{"compound": "Pt5 Rh3", "space_group": "#119", "method": "DFT (r2SCAN)", "volume per atom [A^3/atom]": 14.8}
{"compound": "Ag6 Mg5", "space_group": "#71", "method": "DFT (r2SCAN)", "⟨V_Bader⟩(Mg) [Å³]": 6.5, "⟨V_Bader⟩(Ag) [Å³]": 28.9}
{"compound": "Fe2HfSb", "space_group": "Fm-3m", "method": "DFT (r2SCAN)", "n(Fe 3d) per atom summed over filled states": 7.0, "DOS-weighted average of E − EF over occupied Fe 3d states [eV]": -1.87, "n(Hf 5d) per atom summed over filled states": 3.4, "DOS-weighted average of E − EF over occupied Hf 5d states [eV]": -2.87, "n(Sb 5s) per atom summed over filled states": 1.4, "DOS-weighted average of E − EF over occupied Sb 5s states [eV]": -11.34}
{"compound": "Os1 P1 Ti1", "space_group": "#189", "method": "DFT (r2SCAN)", "reflectivity (450 nm) [%]": 53, "reflectivity (550 nm) [%]": 52, "reflectivity (633 nm) [%]": 52, "reflectivity (650 nm) [%]": 53}
{"compound": "Ag1 In3 Zr12", "space_group": "#123", "method": "DFT (r2SCAN)", "compression modulus [GPa]": 100}
{"compound": "In1 Ir2 Ti2", "space_group": "#127", "method": "DFT (r2SCAN)", "ωp [eV]": 3.74, "RMS Fermi velocity [×10⁵ m/s]": 3.58, "ρ0 × λ [×10⁻¹⁶ Ω m²]": 13.7, "minimum plasma energy ħω_p [eV]": 3.20, "maximum Drude plasma frequency [eV]": 3.98, "product of resistivity and electron mean free path along the most favourable axis [×10⁻¹⁶ Ω m²]": 12.5}
{"compound": "Co6 Ge6 Yb1", "space_group": "#191", "method": "DFT (r2SCAN)", "free-carrier plasma energy without interband screening [eV]": 2.43, "minimum unscreened ħω_p over polarizations [eV]": 2.04, "first (lowest) plasmon energy [eV]": 18.51, "solar-weighted absorptance of an optically thick sample [%]": 48, "VLT (10 nm film) [%]": 28, "energy width ΔE of the hyperbolic window [eV]": 0.00}
{"compound": "Ba5 I1 Te4", "space_group": "#71", "method": "r2SCAN+rVV10", "real part of the dielectric function at 633 nm": 4.2, "imaginary dielectric function ε2(633 nm)": 0.13}
{"compound": "Ga1 Mg2 Y3", "space_group": "#164", "method": "DFT (r2SCAN)", "compression modulus [GPa]": 52}
{"compound": "Bi2 Mn1 O6 Pd1", "space_group": "#146", "method": "r2SCAN+U", "mh (∥ ab) [mₑ]": 2.9, "mh* along c [mₑ]": 2.9}
{"compound": "Mo1 Ni6 V1", "space_group": "#25", "method": "DFT (r2SCAN)", "free-carrier plasma energy without interband screening [eV]": 3.15, "minimum unscreened ħω_p over polarizations [eV]": 2.26, "first (lowest) plasmon energy [eV]": 15.06, "solar-weighted absorptance of an optically thick sample [%]": 34, "VLT (10 nm film) [%]": 7, "energy width ΔE of the hyperbolic window [eV]": 0.00}
{"compound": "PaRh3H", "space_group": "Pm-3m", "method": "DFT (r2SCAN)", "reflectivity (450 nm) [%]": 47, "reflectivity (550 nm) [%]": 45, "reflectivity (633 nm) [%]": 39, "reflectivity (650 nm) [%]": 40}
{"compound": "C4H6N4O2", "space_group": "Cmcm", "method": "r2SCAN+rVV10", "electron effective mass along a [mₑ]": 1.6, "electron effective mass along c [mₑ]": 2.2, "electron effective mass along the b axis [mₑ]": 2.3}
{"compound": "Cl2 Eu2 O7 Ta2", "space_group": "#12", "method": "hybrid DFT (HSE06)", "calculated direct band gap [eV]": 2.77}
{"compound": "Mn2 N1", "space_group": "#12", "method": "DFT (r2SCAN)", "resistivity × MFP, worst axis [×10⁻¹⁶ Ω m²]": 42.8}
{"compound": "C20H24Br2N8O6S2", "space_group": "#2", "method": "r2SCAN+rVV10", "principal EFG component Vzz at the S site [×10²¹ V/m²]": -1.15, "S quadrupolar asymmetry parameter ηQ": 0.50, "magnitude of e²qQ/h at the S site [MHz]": 1.93, "highest-frequency S NQR line [MHz]": 1.00, "principal EFG component Vzz at the Br site [×10²¹ V/m²]": 74.8, "Br quadrupolar asymmetry parameter ηQ": 0.09}
{"compound": "LiUF5", "space_group": "I41/a", "method": "hybrid DFT (HSE06)", "calculated band gap [eV]": 3.34}
{"compound": "Cl6 K3 Sc1", "space_group": "#14", "method": "r2SCAN+rVV10 shifted to the HSE06 gap", "direct-transition absorption onset at α = 1 × 10⁴ cm⁻¹ [eV]": 5.72, "calculated onset–gap separation (E_onset − E_gap) [eV]": 0.12, "direct-transition absorption onset at α = 10 × 10⁴ cm⁻¹ [eV]": 5.87, "coefficient of direct absorption for 589 nm light [per μm]": 0.00, "ideal solar cell efficiency for a 0.5 μm thick absorber with direct absorption only [%]": 0.0}
{"compound": "Na2 Rb1 S4 V1", "space_group": "#121", "method": "r2SCAN+rVV10", "magnitude of e²qQ/h at the Na site [MHz]": 3.68, "highest-frequency Na NQR line [MHz]": 1.84, "principal EFG component Vzz at the V site [×10²¹ V/m²]": -0.042, "V quadrupolar asymmetry parameter ηQ": 0.00, "magnitude of e²qQ/h at the V site [MHz]": 0.053, "highest-frequency V NQR line [MHz]": 0.011}
{"compound": "O2 Se1 Y2", "space_group": "#194", "method": "DFT (r2SCAN)", "energy offset between the first and second valence bands [eV]": 0.00}
{"compound": "Sr2PdGa3Sn4", "space_group": "P-4m2", "method": "DFT (r2SCAN)", "volume-normalized absorption cross section of a small nanosphere in water (400–700 nm) [μm²/μm³]": 14, "volume-normalized absorption cross section of a small nanosphere in water (700–1350 nm) [μm²/μm³]": 4.8}
{"compound": "C16H17NO5S", "space_group": "P-1", "method": "r2SCAN+rVV10", "effective mass of electrons [mₑ]": 43.00}
{"compound": "Ni4Cu9Al11", "space_group": "Cmmm", "method": "DFT (r2SCAN)", "Ni 3d projected DOS at the Fermi level (states/eV per Ni atom)": 0.24, "Cu 3d projected DOS at the Fermi level (states/eV per Cu atom)": 0.066, "Al 3p projected DOS at the Fermi level (states/eV per Al atom)": 0.21}
{"compound": "P1 S1 Sm1", "space_group": "#62", "method": "DFT (r2SCAN)", "formation energy from the elements [eV/atom]": -1.82}